{"formula": "BaCa3Ag4Sn4", "sg": "C2, no. 5", "xc": "BLYP", "remark": "doubtful: it includes the strain energy of another functional's geometry", "E_f [eV/atom]": -0.48}
{"formula": "Ge4SF6", "sg": "R3, no. 146", "xc": "PBEsol+D3(BJ)", "remark": "doubtful: it includes the strain energy of another functional's geometry", "E_f [eV/atom]": -1.70}
{"formula": "MgYCuZn", "sg": "F-43m", "xc": "vdW-DF3-opt1", "E_f [eV/atom]": -0.30}
{"formula": "CaAl2Se4", "sg": "I422, no. 97", "xc": "PET-OMat-S+D3(BJ) (machine-learned potential)", "E_f [eV/atom]": -1.18}
{"formula": "Ru4TiO8", "sg": "C2/m, no. 12", "xc": "OFR2", "remark": "doubtful: it includes the strain energy of another functional's geometry", "E_f [eV/atom]": -1.27}
{"formula": "TaZnAg", "sg": "P4/nmm, no. 129", "xc": "PET-OMat-S (machine-learned potential)", "E_f [eV/atom]": 0.00}
{"formula": "B4PAsSb2", "sg": "Pmm2", "xc": "DFT (PBEsol)", "E_f [eV/atom]": 0.16}
{"formula": "Ba3CaMg2", "sg": "P4/mmm", "xc": "AM05", "E_f [eV/atom]": -0.02}
{"formula": "PtAl5", "sg": "C2/m", "xc": "hybrid DFT (HSE06)", "remark": "doubtful: it includes the strain energy of another functional's geometry", "E_f [eV/atom]": -0.37}
{"formula": "Zr2TiHfN4", "sg": "I4/mmm, no. 139", "xc": "DFT (r2SCAN)", "E_f [eV/atom]": -1.95}
{"formula": "In4GeBi2S", "sg": "I-42m, no. 121", "xc": "DFT (r2SCAN)", "E_f [eV/atom]": -0.16}
{"formula": "Mg4ZrSnO8", "sg": "P2/m, no. 10", "xc": "DFT (r2SCAN)", "E_f [eV/atom]": -2.83}
{"formula": "SrTa2O6", "sg": "P4/mmm", "xc": "DFT (PBEsol)", "E_f [eV/atom]": -3.10}
{"formula": "CuAg2SnSe4", "sg": "I-4, no. 82", "xc": "hybrid DFT (HSE06)", "remark": "doubtful: it includes the strain energy of another functional's geometry", "E_f [eV/atom]": -0.26}
{"formula": "TaTiFe4", "sg": "F-43m", "xc": "hybrid DFT (HSE06)", "remark": "doubtful: it includes the strain energy of another functional's geometry", "E_f [eV/atom]": -0.04}
{"formula": "PbGe9", "sg": "I-4m2", "xc": "DFT (PBEsol)", "E_f [eV/atom]": 0.09}
{"formula": "TiAuZnAl", "sg": "F-43m, no. 216", "xc": "SevenNet-l3i5 (machine-learned potential)", "E_f [eV/atom]": -0.35}
{"formula": "VW", "sg": "Fd-3m, no. 227", "xc": "hybrid DFT (HSE06)", "E_f [eV/atom]": -0.08}
{"formula": "Co2PtNi2", "sg": "C2/m, no. 12", "xc": "hybrid DFT (HSE06)", "E_f [eV/atom]": -0.26}
{"formula": "HfPdAuGa", "sg": "F-43m, no. 216", "xc": "r2SCAN+rVV10", "E_f [eV/atom]": -0.58}
{"formula": "CdSbS2Br", "sg": "C2/m, no. 12", "xc": "DFT (r2SCAN)", "E_f [eV/atom]": -0.69}
{"formula": "AlIn3AsSb3", "sg": "Cm, no. 8", "xc": "DFT (PBEsol)", "E_f [eV/atom]": -0.12}
{"formula": "GaAl4As2P3", "sg": "I-4m2", "xc": "DFT (r2SCAN)", "E_f [eV/atom]": -0.66}
{"formula": "Hf2ZrS4Se2", "sg": "Cm, no. 8", "xc": "DFT (LDA)", "E_f [eV/atom]": -1.58}